O2_i molecule in a-In-Ga-Zn-O at an In:Ga:Zn atomic ratio of 5:1:3, mean over sites beside voids by HISS (remark: a learned potential made the glass; not checked against measurements, and a related check on crystals missed) -> transition level below conduction band (0/-2) 0.84 eV, transition level below conduction band (0/-1) 1.10 eV
interstitial H in amorphous In-Sn-O with an In/Sn atomic ratio of 5/1, 155-atom sample no. 5 by r²SCAN (remark: a learned potential made the glass; not checked against measurements; the RPA puts such levels lower in energy) -> transition level below conduction band (+1/-1, between each charge's most stable site, counting only the hydride at -1) -1.76 eV, transition level below conduction band (+1/-1, between each charge's most stable site) -1.39 eV
N_O in amorphous Ga-Zn oxide (Ga:Zn = 1:2), at an O site originally bonded to Ga at 1.77 Å, Zn at 1.90 Å, Zn at 1.96 Å by HSE06 (relaxed in HSE06) (remark: a learned potential made the glass; not checked against measurements, and a related check on crystals missed; the RPA puts such levels lower in energy; one site in one model) -> transition level below conduction band (+1/-1) 0.86 eV
O interstitial in amorphous In-Ga-Zn-O (In:Ga:Zn = 2:1:1), at a site where it rests at charge 0 as a peroxide ion, with O bonded to Ga at 2.01 Å, In at 2.18 Å, and O bonded to In at 2.20 Å, In at 2.21 Å, In at 2.60 Å by HSE06 (remark: a learned potential made the glass; not checked against measurements, and a related check on crystals missed; the RPA puts such levels lower in energy; one site in one model; includes a lasting rearrangement of the glass) -> transition level below conduction band (0/-2) 0.83 eV
Cl on O's site in amorphous In-Ga oxide (In:Ga = 1:5), at an O site originally bonded to Ga at 1.85 Å, Ga at 1.90 Å, Ga at 1.91 Å by HSE06 (remark: a learned potential made the glass; not checked against measurements; one site in one model; includes a lasting rearrangement of the glass) -> transition level below conduction band (+1/-1) -0.52 eV
interstitial H in amorphous In-Ti-O with an In/Ti atomic ratio of 5/1, mean over sites by r²SCAN (remark: a learned potential made the glass; not checked against measurements; the RPA puts such levels lower in energy; single trapped electrons weren't searched, and may be lower in hybrids; some of its traps are shallow in r2SCAN, and may ionise in a larger cell) -> transition level below conduction band (+1/-1) -0.72 eV, transition level below conduction band (+1/-1, after any downhill hop at each charge) -0.73 eV
interstitial H in amorphous In-Mg-O with an In/Mg atomic ratio of 5/1, 145-atom sample no. 2 by DD-PBE0 (remark: a learned potential made the glass; not checked against measurements) -> transition level below conduction band (+1/-1, between each charge's most stable site, counting only the hydride at -1) -0.92 eV, transition level below conduction band (+1/-1, between each charge's most stable site) -0.49 eV
molybdenite (MoS2) in P6_3/mmc, no. 194, interstitial tantalum atom (Ta_i) by HSE06 (remark: a lower state may be missing; spin-orbit coupling matters here, and is left out; less sure for a partly filled d or f shell; this method missed its lab check) -> transition level below conduction band (+2/+1) 0.32 eV, transition level below conduction band (+1/-1) 0.19 eV